amorphous Li35Si30B27Al8 oxide was studied in r²SCAN+rVV10 (remark: a learned potential made the glass), where its cv (harmonic, 500 K) equals 1.23 J/(g K) and its cv (harmonic, 600 K) equals 1.31 J/(g K).